DFT results

rev-vdW-DF2 gives BiBr3 (P6322) (-1.5% biaxial strain in the (0001) plane) a directionally averaged hole effective mass (harmonic mean) of 3.881 m_e, an elastic strain energy of 1.692 meV atom⁻¹ and a mean in-plane stress (negative in compression) of -0.545 GPa.
PBE gives orthorhombic Ag3LiO2 (Ibam) ((001) in-plane biaxial strain of +2%) a directionally averaged hole effective mass (harmonic mean) of 0.609 m_e, an elastic strain energy of 3.845 meV atom⁻¹ and a mean in-plane stress (negative in compression) of 2.255 GPa.
MS2 gives hexagonal Mo2SSe3 (P-6m2) ((0001) in-plane biaxial strain of +0.75%) a directionally averaged hole effective mass (harmonic mean) of 1.026 m_e.
r2SCAN predicts that CaPbTi2O6 (P4/mmm) (remark: doubtful) has a directionally averaged hole effective mass (harmonic mean) of 1.383 m_e.
PBE gives orthorhombic ZnMgSSe (Pmm2) a directionally averaged hole effective mass (harmonic mean) of 0.442 m_e.
r2SCAN gives trigonal Cd3MgS2Se2 (P3m1) a directionally averaged hole effective mass (harmonic mean) of 0.436 m_e.
PBE gives rhombohedral Al3GaInN5 (R3m) (under biaxial strain of +2% in the (0001) plane, other dimensions fixed) a directionally averaged hole effective mass (harmonic mean) of 0.658 m_e, an elastic strain energy of 11.63 meV atom⁻¹ and a mean in-plane stress (negative in compression) of 7.680 GPa.
PBE gives SnSSe (Cc) (+1.6% uniaxial strain along [010]) a directionally averaged hole effective mass (harmonic mean) of 0.974 m_e.
PBE predicts that trigonal ZnPbSeTe (P3m1) has a directionally averaged hole effective mass (harmonic mean) of 0.367 m_e, a single-crystal elastic constant C11 of 60.02 GPa, a single-crystal elastic constant C12 of 27.47 GPa, a single-crystal elastic constant C13 of 18.69 GPa and a single-crystal elastic constant C33 of 48.73 GPa.
RPBE predicts that a nanosheet of MoWTe4 has a directionally averaged hole effective mass (harmonic mean) of 0.507 m_e.
PBEsol predicts that fluorite cerium dioxide ((111) in-plane biaxial strain of +1%) (remark: doubtful) has a directionally averaged hole effective mass (harmonic mean) of 1.363 m_e.
PBEsol+D3 predicts that Al4As3Sb (Cm) (+1% biaxial strain in the (010) plane) has a directionally averaged hole effective mass (harmonic mean) of 0.198 m_e.